r²SCAN predicts that a (21-30)-oriented hexagonal ZrO surface has an E_surf of 2.0 J m⁻².